Calculated properties

Crystal	Space group	Case	Functional	Remark	Result	measured
Pt4Ag(001) surface	C2/m	film thickness 6.0 Å	r2SCAN+rVV10	-	density of states within about 0.2 eV of the Fermi energy 1.407 states/eV per atom	-
La2InGe	Amm2	-	PET-OMat-S (machine-learned potential)	without LO-TO splitting	highest Γ-point phonon frequency 158 1/cm	-
Mg4Rh5Ge	P4/mmm	-	PET-OMAD-S (machine-learned potential)	-	wavenumber of the lowest-lying optical phonon at the Brillouin zone centre (negative if imaginary) 61.87 1/cm	-
SrMg2F6(11-20) surface	P-31m	film thickness 10.5 Å	r2SCAN meta-GGA	-	calculated Eg^dir 6.978 eV	-
Pd5SnSi	P4/mmm	neutral V_Pd defect (12-fold site), 28 atoms per supercell	SCAN+rVV10	-	density of states within about 0.4 eV of the Fermi energy 0.242 states/eV per atom	-
YTe2	P4/nmm	neutral V_Te defect (5-fold site), 24-atom host supercell, Y-rich regime	PET-OMAD-S (machine-learned potential)	-	energy of formation 1.0 eV	-
ThPtIn	P-62m	(10-10) surface, 19.5 Å film	r2SCAN meta-GGA	-	average nearest-neighbour interatomic distance 2.896 Å; extent of the slab's atomic coordinates along the surface normal 18.16 Å; shortest interatomic contact 2.758 Å	-
langasite-type Ba3Ga3Si2NbO14	-	-	DD-RSH-CAM	-	calculated widest band gap in the vicinity of the Fermi level 7.171 eV; calculated highest occupied to lowest unoccupied eigenvalue gap 7.171 eV	-
D019 Co3Pt(0001) surface	P63/mmc	film thickness 8.2 Å	DFT-LDA	doubtful	density of states within about 0.2 eV of the Fermi energy 1.002 states/eV per atom; electron spin polarization in an energy window around EF -64.30 %	-
MgZrN2(101) surface	I41/amd	film thickness 16.0 Å	HISS	-	calculated bandgap energy 2.6 eV	-
WMo	P4/nmm	(100) surface, 11.1 Å film	HSE12s	-	workfunction 4.7 eV	-
InAlSe3	Cc	-	GGA-PBEsol	-	polycrystalline transverse sound velocity 1.852 km s⁻¹; θD from elastic constants 205.5 K	-
SrCa4S5(110) surface	C2/m	film thickness 11.4 Å	HSE06 hybrid DFT	-	calculated Eg^dir 2.913 eV	-
PbNbF6	Fm-3m	-	r2SCAN meta-GGA	-	a 8.874 Å; volumetric mass density 3.935 g/cm³; average nearest-neighbour interatomic distance 2.039 Å; shortest interatomic contact 1.979 Å	-
NaH3Si2O6	Fdd2	-	r2SCAN meta-GGA	-	average high-frequency dielectric constant 2.286; directionally averaged long-wavelength refractive index 1.512	refractive index = 1.507 (grumantite, at 589 nm, middle principal value)
La2PbI2	P-3m1	-	optB86b-vdW	-	wavenumber of the lowest-lying optical phonon at the Brillouin zone centre (negative if imaginary) 53.52 1/cm	-
Hf6TiC7	R-3m	-	r2SCAN meta-GGA	-	density of states within about 0.4 eV of the Fermi energy 0.129 states/eV per atom	-
AuCu2Sn4(0001) surface	R-3m	film thickness 8.9 Å	optB88-vdW	-	workfunction 4.3 eV	-
Sr2CeO4(010) surface	Pbam	film thickness 15.4 Å	GGA-PBEsol	-	ionization energy 4.2 eV	-
WPt3	Pmmn	-	r2SCAN+SOC	-	average volume per atom 15 Å3/atom	-
BaMn2Ge2	I4/mmm	(100) surface, 6.0 Å film	GGA-PBEsol	-	workfunction 3.4 eV	-
Sc6C2Bi3(101) surface	I4/mmm	film thickness 4.3 Å	HSE06 hybrid DFT	-	calculated bandgap energy 0.0 eV	-
MoNi2Si2(100) surface	P4/mbm	film thickness 10.1 Å	GGA-PBEsol	-	calculated bandgap energy 0.0 eV	-
Hf2TiSnS4Se4	C2/m	-	SOGGA	-	density of states within about 0.4 eV of the Fermi energy 0.209 states/eV per atom	-
SrGa4O7	Pmn21	neutral O vacancy (site 4 of 4), 48-atom cell, from the pure elements	HSE06 hybrid DFT	doubtful: the cell isn't fully relaxed	energy of formation 4.5 eV	-
Al4Si	I4/m	(101) surface, 13.5 Å film	GGA-PBEsol	-	workfunction 4.2 eV	-
MgCdZnSe3	P3m1	-	rSCAN	doubtful: it includes the strain energy of another functional's geometry	formation energy per atom -1.0 eV/atom	-
BaYB12	Fm-3m	-	MS0	-	density of states within about 0.4 eV of the Fermi energy 0.071 states/eV per atom	-
LaRu2Ga3	P6/mmm	neutral Ru vacancy, 36-atom cell	r2SCAN meta-GGA	-	mean outward relaxation of the nearest neighbours around the defect 0.004 Å; maximum host-atom displacement Δr_max 0.148 Å	-
CsRbBi2O5	P1	-	GGA-PBEsol	-	bulk modulus B0 23 GPa	-
Pd8Si2S	P-1	neutral Pd_Si defect, supercell size: 33 atoms, reference: pure elements	BLYP	doubtful: it includes the strain energy of another functional's geometry	energy of formation 2.6 eV	-
Zr2TiAl3	P63/mmc	-	GGA-PBEsol	-	density of states within about 0.4 eV of the Fermi energy 0.945 states/eV per atom	-